Simulation summary

Within r2SCAN, ZrNiPt6 [C2/m] is found to have an abs(m_spin) on Ni (SOC) of 0.95 Bohr magnetons and a net spin magnetic moment including spin–orbit interaction of 1.05 μB per formula unit.
Sr2TeSe5 [P2_12_12, #18] was studied in r2SCAN+rVV10, where its electron effective mass for density of states calculations equals 0.96 m_e, its effective density of states for electrons at T = 300 K equals 2.4e+19 cm^-3, its energy offset of the second conduction band from the first equals 0.00 eV, its effective hole mass equals 0.85 m_e, its valence-band density-of-states effective mass equals 2.6 m_e and its effective valence band density of states (300 K) equals 1e+20 cm^-3.
Within r2SCAN, Y8CN3S4 [R-3m, #166] is found to have a position of the reflectivity dip of 610 nm and a reflectance at the dip minimum of 11 %.
Within r2SCAN, intermetallic MgIn2Ga3 [C2/c, #15] is found to have a density of states at the Fermi level of 0.37 per eV per atom.